Calculated properties

CuCd2Zn3O6 (R3) | DFT (PBEsol) | lowest Γ-point phonon frequency excluding acoustic modes (imaginary reported as negative): 62.31 cm-1
PSI (C2/m) | r2SCAN+D3(BJ) | lowest Γ-point phonon frequency excluding acoustic modes (imaginary reported as negative): -172.0 cm-1
Be3ZnSe4 (P-43m), at 7.5 GPa | HSE06 hybrid DFT | lowest Γ-point phonon frequency excluding acoustic modes (imaginary reported as negative): 102.3 cm-1
intermetallic TiPtPd (P4/nmm) | HSE06 hybrid DFT | lowest Γ-point phonon frequency excluding acoustic modes (imaginary reported as negative): 76.02 cm-1
Ga₂Au₂GeO₆ (C2/m), under 9 GPa pressure | PET-OMat-S (machine-learned potential) | lowest Γ-point phonon frequency excluding acoustic modes (imaginary reported as negative): 95.64 cm-1
TaSb₂N₃ (P4/mmm) | r2SCAN meta-GGA | lowest Γ-point phonon frequency excluding acoustic modes (imaginary reported as negative): -188.9 cm-1
SnCl4 (P-43m) | r2SCAN+D3(BJ) | lowest Γ-point phonon frequency excluding acoustic modes (imaginary reported as negative): 82.69 cm-1
intermetallic CaLiBi (I4/mmm) | PET-OMAD-S (machine-learned potential) | lowest Γ-point phonon frequency excluding acoustic modes (imaginary reported as negative): 47.28 cm-1